Computed values

| Formula | Symmetry | System | Theory | Remark | Result |
|---|---|---|---|---|---|
| S | P21/c, No. 14 | -3.6% uniaxial strain parallel to [001] | r2SCAN+D3(BJ) | - | hole eff. mass (directional harmonic avg.) 1.230 m_0; strain-induced change in total energy 1.500 meV/atom; applied uniaxial stress (σ > 0 for tension) -0.480 GPa |
| WNi8 | I4/mmm | - | PBEsol | without LO-TO splitting | highest-frequency Γ mode without LO–TO splitting 299 1/cm |